Simulation summary

formula & space group & case & method & remark & result \\
\hline
wurtzite zinc monoxide & No. 186 & substitutional Cu on the Zn site adjacent to substitutional F on the O site, charge +1, spin 1/2, about Cs symmetry, nucleus: O with 1 Cu at 1.90 Å and 3 Zn at 1.99 to 2.00 Å, 1.9 Å from the atom with the most spin & PBEsol on HSE06 geometries & - & ¹⁷O hyperfine coupling (Axx + Ayy + Azz)/3 -33.6 MHz; axial component of the ¹⁷O hyperfine tensor, (A∥ − A_iso)/2 -22.1 MHz; CQ(¹⁷O) -2.81 MHz; Voronoi spin population of the atom 0.136 electrons \\
SiBr3CH3* → SiBr3* + CH3* on Si-terminated NbSi2(10-12) & - & - & optB88-vdW//rev-vdW-DF2 & not checked against measurements & reaction energy with each species adsorbed separately -0.72 eV \\
gaseous Zr(MeCp)2(OMe) & - & name: methoxobis(methylcyclopentadienyl)zirconium & ωB97M-V without VV10//ωB97X-D3(BJ) & not checked against measurements & α_iso (static, electronic) 27.6 Å3 \\
low-density amorphous InGaZnO4 (5.24 g/cm³) & - & O atom (neighbours Ga at 1.87 Å (which has 4 O), Zn at 2.08 Å (4 O), Zn at 2.13 Å (4 O), In at 2.19 Å (6 O)), quenched sample no. 2, free of defects, convolved with a 1 eV broadening function, energies calibrated on the observed peak of ZnO & LAK with a full core hole on r2SCAN geometries & such values missed their lab check; a learned potential made the glass & O K-edge onset energy (σ = 0.25 Mb) 532.24 eV; centroid energy of the O K-edge absorption spectrum between 528 and 548 eV 538.30 eV; O K-edge XAS peak position (1st of 3 peaks) 534.2 eV; position of the 2nd of 3 oxygen K-edge absorption peaks 536.4 eV; O K-edge XAS peak energy E_peak (3rd of 3) 538.7 eV \\
Ga–Ta pair (neutral atoms, isolated) & - & lowest unrestricted SCF solution located & scalar-relativistic Hartree-Fock & unlike r2SCAN's & net number of unpaired electrons at 1.1 Å 4; net number of unpaired electrons at 1.2 Å 4; net number of unpaired electrons at 1.8 Å 6; net number of unpaired electrons at 2 Å 6; net number of unpaired electrons at 2.4 Å 6 \\
tetragonal SrTiO3 & I4/mcm & Cu on Ti's site, charge -1, spin 1, about C1 symmetry, nucleus: Ti with 6 O at 1.87 to 2.04 Å, 3.85 Å from the atom with the most spin, mean of 3 alike & DD-PBE0 on HSE06 geometries & hardly checked against measurements for such a metal; some of the distortion may be the host's own & isotropic part of the ⁴⁷Ti hyperfine tensor -5.08 MHz; dipolar hyperfine constant T for ⁴⁷Ti (A∥ = a_iso + 2T) -0.77 MHz \\
amorphous In-Ga-Zn oxide (In:Ga:Zn = 3:1:2) & - & O atom (neighbours Ga at 1.84 Å (which has 5 O), Zn at 1.93 Å (4 O), In at 2.12 Å (6 O); 2.38 Å from the defect) at interstitial H (charge 0; as H on metal; nearest metals Zn at 1.7 Å, Zn at 1.9 Å, In at 2.7 Å, Ga at 3.1 Å and In at 3.3 Å) & DFT-r2SCAN & a learned potential made the glass; the structure isn't a minimum in HSE06; this form is never the stable one in HSE06 & ¹⁷O isotropic hyperfine coupling constant -21.8 MHz; smallest-magnitude principal value of the ¹⁷O hyperfine tensor -3.5 MHz; intermediate-magnitude ¹⁷O A-tensor principal component -3.6 MHz; largest-magnitude principal component of the oxygen-17 hyperfine interaction -58.3 MHz \\
CHCHCCH on Rh(211) & - & - & rev-vdW-DF2 & - & total net Bader charge summed over the adsorbate atoms -0.61 e; ΔΦ upon adsorption (1 adsorbate per 1.07 nm²) -0.45 eV; ω_max of the adsorbate (harmonic) 2986 cm^-1 \\
perovskite SrTiO3/BaZrO3 (001) superlattice & - & 2 and 2 cation planes in turn, stress-free, space group Pc, pseudocubic axes a ≤ b & DFT (LDA) & not checked against measurements & cell parameter a 4.029 Å; length of lattice vector b 4.029 Å; c-axis length 3.989 Å; V per formula unit 64.75 Å3; ⟨B–X–B⟩ angle (B = octahedral cation, X = bridging anion) 165.8 degrees; largest deviation of α, β or γ from 90° 0.2 degrees \\
the gas-phase dissociation dmamp → (CH3)2NCH2C(O)CH3 + CH3 & - & parent molecule: 1-dimethylamino-2-methyl-2-propoxyl radical & PBE0-D3(BJ)//ωB97X-D3(BJ) & not checked against measurements & ΔE_diss(0 K) 0.34 eV \\
Ta2N (tantalum heminitride) & No. 162 & Sn diffusing interstitially & DFT-r2SCAN & not checked against measurements & migration barrier within the (001) plane 1.61 eV; activation energy for migration in three dimensions 2.91 eV; formation energy of the highest transition state for Sn migration, referenced to bulk Sn 10.66 eV \\
electron-impact dissociative attachment of MgI2 gas forming MgI and I⁻ & - & - & ωB97M-V//ωB97X-D3(BJ) & not checked against measurements & thermochemical reaction threshold ΔE(0 K) 0.44 eV \\
gaseous GaF & - & name: gallium monofluoride & r2SCAN-D4//ωB97X-D3(BJ) & this method's mean absolute error is over its lab check's limit & ionization energy without geometry relaxation 10.56 eV \\
the reaction Ti(HF)NF* → TiNF* + HF* on N/Ti-terminated TiN(100) & - & - & RPBE//rev-vdW-DF2 & freeing the products takes more than this barrier; a reactant or product has no intact minimum & activation energy from the adsorbed reactant 0.25 eV \\
ZrO2 (polar orthorhombic Pca2₁) doped with Al on 6.25% of the cation sublattice and charge-balanced by vacancies on 1.56% of O sites & - & epitaxial constraint: polar phase (001), biaxial strain +3%, orientation of lowest energy for this phase, 1 SQS, Zr30Al2O63 & r2SCAN+rVV10 & not checked against measurements & shortest lattice parameter of the pseudocubic cell 4.953 Å; bpc (apc ≤ bpc ≤ cpc) 5.195 Å; longest pseudocubic lattice parameter 5.414 Å \\
RuAl & Pm-3m & Ag migration by the vacancy mechanism, on Al's site, paired with a vacancy of Al & PBEsol on r2SCAN geometries & not checked against measurements; a structure wasn't relaxed in its final electronic state; a lower, disordered structure isn't counted; an upper bound; activation energies built on it missed their lab check & activation energy for migration in three dimensions 3.58 eV; highest transition-state energy among the impurity hops, referenced to the ground-state impurity–vacancy complex 0.90 eV \\
cubic diamond (carbon) & - & Be at a substitutional site, net spin moment: 1 μB for charge -1, 0 μB for charge -2 & DD-r2SCAN & - & configuration-coordinate difference ΔQ between the q = -1 and q = -2 equilibrium geometries 0.46 amu^½ Å; largest atom displacement on changing charge state, -1/-2 0.11 Å \\
bare Ir(111) slab & - & C atom (bonded to H, 2 C and Hf; one of 5 alike) of intact adsorbed HfCp(NMe2)3, 0.98 nm⁻² coverage & PBEsol ΔSCF on r2SCAN+rVV10 geometries & not checked against measurements; the hole is probably overscreened in this small cell; a charge-transfer final state, so the main line may lie higher & core-level C 1s binding-energy shift (relative to C bonded to H, 2 C and Hf in gaseous HfCp(NMe2)3, after adding the adsorbate-free surface's work function) 0.73 eV \\
4H-carborundum & - & substitutional P on the C site adjacent to interstitial O, 4H host, defect with charge -1 and Cs point-group symmetry & PBEsol at r2SCAN's lattice & the structure may be metastable in r2SCAN & defect bond length d_O-Si (shortest) 1.660 Å \\
amorphous InGaZnO_x (In/Ga/Zn molar ratio 1/3/2) & - & Zn atom (neighbours O at 2.01, 2.04, 2.10, 2.10 and 2.19 Å; nearest metal Zn at 3.01 Å), melt-quench model no. 5, without defects & DFT-r2SCAN & not checked against measurements; a learned potential made the glass & Zn 1s binding energy shift without final-state effects, relative to the Zn average in the defect-free film -0.09 eV \\
O-site N dopant in amorphous InGaZnO (In/Ga/Zn = 3/1/1) & - & charge -1, as a nitride ion, with N bonded to Ga at 1.85 Å, In at 2.04 Å, In at 2.12 Å & DFT-r2SCAN & a learned potential made the glass; in a larger cell the conduction band may take its electrons & harmonic frequency of the defect's highest localized mode with the host clamped 735 cm^-1; Bader charge q_Bader of that N -1.50 e \\
Si (Fd-3m) with Ga on 1.56% of the Si sites (7.7×10²⁰ cm⁻³) & - & periodic array of neutral dopants, at the undoped r2SCAN lattice, no spin-orbit coupling & DFT-r2SCAN & not checked against measurements & doping-induced valence band edge shift (aligned at the host cores) 0.130 eV; unfolded spectral weight of the valence band maximum 94 %; atom-projected weight of Ga at the valence band edge EV 5.5 %; energy shift of the bottom of the conduction band on doping, with the cores of the host atoms lined up 0.060 eV; unfolded spectral weight of the conduction band minimum 99 %; Ga share of the CB edge 1.3 % \\
In11Sr3 & No. 71 & structure optimized with r2SCAN, axes chosen so that c > b > a & HSE06 + Boltzmann transport with a constant mean free path & the same calculation in r2SCAN missed its lab check; a component's sign depends on the scattering that is assumed & 295 K ordinary Hall coeff. (low field, B along a, − for electrons, + for holes) 1.96 ×10⁻¹⁰ m³/C; ordinary low-field Hall coefficient RH for B ∥ b at 295 K (negative for electrons) 3.44 ×10⁻¹⁰ m³/C; low-field ordinary RH (295 K, H ∥ c) -3.30 ×10⁻¹⁰ m³/C; direction-averaged ordinary low-field Hall coefficient RH at 295 K (negative for electrons) 0.696 ×10⁻¹⁰ m³/C \\
BCl3 on a clean silicon (100) surface, p(2×2) reconstruction with asymmetric (buckled) dimers & - & associative (non-dissociative) adsorption at 0.85 nm⁻² & rev-vdW-DF2//r2SCAN+rVV10 & the same calculation in r2SCAN+rVV10 missed its lab check; at best metastable, as a reacted form is lower in r2SCAN+rVV10 & adsorption energy (negative if bound) -1.09 eV \\
gaseous Mo(OtBu)4 & - & - & ωB97M-V//PBE0-D3(BJ) & a ground state's spin is unsure & multiplicity (2S + 1) of the ground state 1 \\
random zinc-blende In0.5Al0.5P alloy & - & - & DFT-r2SCAN & - & a-axis lattice parameter 5.685 Å; mean Al-P bond distance 2.388 Å; mean In-P bond distance 2.541 Å \\
bilayer of a-Al2O3 on top of a-InGa3Zn2O8 & - & Zn atom (bonded to 4 O at 1.91 to 2.12 Å; 4.7 Å into the amorphous InGa3Zn2O8 from the interface) in a stack & PBEsol ΔSCF on HSE06 geometries & atoms' shifts narrowly missed their lab check; one small model of the interface & Zn 2p chemical shift from the average binding energy in the bulk-like region of the amorphous InGa3Zn2O8 -0.33 eV; initial-state (IS) term of the Zn 2p core-level shift (CLS) with the mean line inside the amorphous InGa3Zn2O8 taken as zero -0.37 eV; Zn 2p binding-energy shift due to final-state effects (reference: average line inside the amorphous InGa3Zn2O8 film) 0.04 eV \\
(0001) face of beta-Si3N4 bearing 6.0 NH2 and 6.0 NH species per square nanometre & - & reacted ClF3 (split into ClF2 (with no bond to the surface) and F (on N)), 0.67 nm⁻² coverage & r2SCAN on r2SCAN+rVV10 geometries & other products may be lower & ΔE_vac relative to the adsorbate-free surface 1.29 eV \\
NiAl (CsCl prototype), Σ5 (210)[001] symmetric tilt GB, Cl on Ni site & - & 0.73 nm² per solute atom & RPBE & not checked against measurements; a lower, rearranged form isn't counted & Rice-Wang change in cleavage work per impurity atom (negative when embrittling), impurity at its minimum-energy site on either cleaved surface -4.36 eV \\
an isolated pair of neutral Ti and Pd atoms & - & lowest electronic state found, the interaction energy over the bare nuclei's repulsion & scalar-relativistic r2SCAN & not checked against measurements & Coulomb screening function at an internuclear distance of 0.6 Å 0.0400; Coulomb screening function at an internuclear distance of 0.7 Å 0.0261; Coulomb screening function at an internuclear distance of 0.8 Å 0.0170 \\
one Cl atom filling a single Si vacancy 5.4 Å beneath the Sc-terminated (010) facet of ScSi & - & axes c < a < b & rev-vdW-DF2 & run without spin, though it may be magnetic & Cl z-coordinate relative to the top atoms of the clean slab (positive towards vacuum) -4.61 Å; off-center displacement of Cl 0.78 Å; closest chlorine–scandium contact distance 2.36 Å; Bader charge on Cl -0.98 e; maximum host-atom displacement Δr_max 0.38 Å \\
CaCu5-type LaCu5 & P6/mmm & - & DFT-PBEsol & not checked against measurements; the phonons aren't converged & a-axis ρ₀λ figure of merit in the constant-mean-free-path approximation 13.7 ×10⁻¹⁶ Ω m²; (ρ₀λ)_c, constant mean free path 6.73 ×10⁻¹⁶ Ω m²; orientation-averaged ρ₀λ figure of merit in the constant-mean-free-path approximation 10.2 ×10⁻¹⁶ Ω m² \\